LaNiPuO6 (lanthanum nickel plutonium oxide) in P-31c, No. 163 by r²SCAN+U -> Ni spin moment magnitude (with SOC) 1.67 μB, Pu spin moment magnitude (with SOC) 1.15 μB
intermetallic La2MgAg3 in P-3m1, No. 164 by r2SCAN meta-GGA -> elastic stiffness C11 66.2 GPa, elastic stiffness C12 58.7 GPa, elastic stiffness C13 39.9 GPa, elastic stiffness C33 86.5 GPa, elastic stiffness C44 11.1 GPa, elastic stiffness C14 -6.0 GPa